{"formula": "Cu₄LiAl", "sg": "#12", "xc": "PET-OMat-S (machine-learned potential)", "average volume per atom [Å³ per atom]": 12.3}
{"formula": "Zn2Ge2PAs3", "sg": "C2", "xc": "GGA-PBEsol", "average volume per atom [Å³ per atom]": 21.7}
{"formula": "C₁₂H₃₆Cl₁₂O₆S₆Tc₃", "sg": "#2", "xc": "r²SCAN+rVV10", "average volume per atom [Å³ per atom]": 13.2}
{"formula": "Ag₂CuNTe₄", "sg": "#121", "xc": "r²SCAN", "average volume per atom [Å³ per atom]": 25.9}